{"formula": "FeSbSe(010) slab", "sg": "P2_1/c", "case": "6.0 Å film", "xc": "r²SCAN+rVV10", "ionization potential (IP) [eV]": 4.97}
{"formula": "GaAl4N5(110) slab", "sg": "I4/m", "case": "13.7 Å film", "xc": "r2SCAN", "ionization potential (IP) [eV]": 5.34}
{"formula": "VPt3S3Se5", "sg": "Cm", "case": "two-dimensional (2D) nanosheet, 2 layers", "xc": "HSE06+D3(BJ)", "remark": "doubtful: this k-mesh is coarse for a metal", "ionization potential (IP) [eV]": 5.71}
{"formula": "Rb4BeP2", "case": "slab model of the (11-20) surface, about 9 Å thick (on the ordered crystal's own axes), with Sn for the outermost Be", "xc": "r2SCAN", "ionization potential (IP) [eV]": 2.69}
{"formula": "NbCoTe2", "sg": "P3m1", "case": "sheet, 1 layer", "xc": "LDA", "remark": "doubtful", "ionization potential (IP) [eV]": 5.05}
{"formula": "HgZn4S3Te2", "sg": "R3m", "case": "(11-20) surface, 6.1 Å film", "xc": "PBEsol+D3(BJ)", "ionization potential (IP) [eV]": 5.50}
{"formula": "Cs2Rb2HgBi2(11-20) slab", "sg": "R-3m", "case": "9.5 Å film", "xc": "r2SCAN", "ionization potential (IP) [eV]": 2.79}
{"formula": "CoBr2", "sg": "P-3m1", "case": "two-dimensional (2D) nanosheet, 2 layers", "xc": "r²SCAN+rVV10", "ionization potential (IP) [eV]": 6.64}
{"formula": "OsRuP4(110) slab", "sg": "P2/m", "case": "5.0 Å film", "xc": "PBEsol", "ionization potential (IP) [eV]": 4.77}
{"formula": "LiRaFeF6(11-20) slab", "sg": "P312", "case": "8.0 Å film", "xc": "r2SCAN", "ionization potential (IP) [eV]": 7.20}
{"formula": "Ba2CaF6(010) slab", "sg": "Immm", "case": "5.9 Å film", "xc": "PBEsol", "ionization potential (IP) [eV]": 7.91}
{"formula": "FrCuO(100) slab", "sg": "Cmcm", "case": "6.1 Å film", "xc": "r2SCAN", "ionization potential (IP) [eV]": 1.81}
{"formula": "Sn3Se4(110) slab", "sg": "C2/m", "case": "3.8 Å film", "xc": "MS-B86bl", "ionization potential (IP) [eV]": 5.05}
{"formula": "GaAlN2(010) slab", "sg": "Pna2_1", "case": "9.4 Å film", "xc": "PBEsol", "ionization potential (IP) [eV]": 5.90}
{"formula": "YBiV2O8(100) slab", "sg": "I-4m2", "case": "10.8 Å film", "xc": "LDA+U", "ionization potential (IP) [eV]": 7.55}
{"formula": "CdCN2(11-20) slab", "sg": "R-3m", "case": "15.9 Å film", "xc": "HSE06", "ionization potential (IP) [eV]": 5.55}
{"formula": "BiAsSe3", "sg": "R3m", "case": "two-dimensional (2D) nanosheet, 1 layer", "xc": "r2SCAN", "ionization potential (IP) [eV]": 5.93}
{"formula": "InGaAl3Sb5", "sg": "Cm", "case": "(010) surface, 6.6 Å film", "xc": "HSE06", "ionization potential (IP) [eV]": 5.19}
{"formula": "Ca2HfO4(100) slab", "sg": "Pbam", "case": "11.4 Å film", "xc": "r²SCAN+SOC", "ionization potential (IP) [eV]": 5.86}
{"formula": "ZrPdGe(010) slab", "sg": "P2_1/m", "case": "3.9 Å film", "xc": "PBEsol", "ionization potential (IP) [eV]": 4.50}
{"formula": "Ba2Ag2CoO2Se2(100) slab", "sg": "I4/mmm", "case": "4.0 Å film", "xc": "HSE06", "ionization potential (IP) [eV]": 2.62}
{"formula": "Tl2HgSiSe4", "sg": "I-42m", "case": "(100) surface, 11.9 Å film", "xc": "SG4", "ionization potential (IP) [eV]": 5.24}
{"formula": "ZrS2I2", "sg": "C2/m", "case": "two-dimensional (2D) nanosheet, 2 layers", "xc": "rVV10", "ionization potential (IP) [eV]": 6.11}
{"formula": "BaCu2Te2(010) slab", "sg": "Pnma", "case": "6.6 Å film", "xc": "PBEsol", "ionization potential (IP) [eV]": 3.77}
{"formula": "Na3LiWO5(010) slab", "sg": "P-1", "case": "11.4 Å film", "xc": "N12-SX", "ionization potential (IP) [eV]": 5.33}
{"formula": "Cd3SSe2(010) slab", "sg": "Cc", "case": "12.7 Å film", "xc": "HISS", "ionization potential (IP) [eV]": 6.62}
{"formula": "SrScIn(100) slab", "sg": "P4/nmm", "case": "9.8 Å film", "xc": "HSE06", "ionization potential (IP) [eV]": 3.27}
{"formula": "BaHfSe3", "sg": "Cmcm", "case": "(001) surface, 13.0 Å film", "xc": "HISS", "ionization potential (IP) [eV]": 5.25}
{"formula": "In2S3", "sg": "R-3c", "case": "(10-10) surface, 7.6 Å film", "xc": "HSE06", "ionization potential (IP) [eV]": 7.06}
{"formula": "Hf3Ti2S10", "case": "selenium replacing sulfur (site 3 of 5) in a sheet, 1 in 20", "xc": "PBEsol", "ionization potential (IP) [eV]": 6.00}
{"formula": "CsRbPb2Bi2(010) slab", "sg": "Imm2", "case": "10.5 Å film", "xc": "HSE06", "ionization potential (IP) [eV]": 3.62}
{"formula": "Sc2CF2", "sg": "P-3m1", "case": "two-dimensional (2D) nanosheet, 1 layer", "xc": "rVV10", "ionization potential (IP) [eV]": 5.12}